clean GaSb(110), reaction H2Se(g) → SeH* + H* (dissociative adsorption; SeH goes to the Ga atom and H to the Sb atom) at two bonded surface atoms (bare Ga and bare Sb), 1.58 nm² cell
functional: r²SCAN+rVV10
TS distance between the Se and Ga atoms that become bonded: 2.51 Å
TS distance between the H and Sb atoms that become bonded: 1.89 Å
TS bond length of the Se–H bond that is cleaved: 2.02 Å
lower bound on the imaginary frequency of the transition state: 708 cm^-1

amorphous multicomponent oxide with In, Ga and Zn cations in a mole ratio of 3:2:1, O atom (bonded to 2 In, 1 Ga and 1 Zn; 3.26 Å from the defect) at an O vacancy with one H 6.8 Å away (charge +1; as H on metal; the missing O was bonded to 2 In, 1 Ga and 1 Zn; the metals nearest to the vacant site are Zn at 1.9 Å, In at 1.9 Å, Ga at 2.3 Å, In at 2.5 Å and In at 3.4 Å)
functional: r²SCAN
remark: not checked against measurements; a learned potential made the glass; includes a lasting rearrangement of the glass; without the cell's charged background, about 0.2 eV higher per unit of positive charge; with the core hole its sign may differ
O 1s binding energy shift without final-state effects, relative to the O average in the defect-free film: -0.24 eV
initial-state chemical shift of the O 1s XPS binding energy from the same atom's defect-free value: 0.15 eV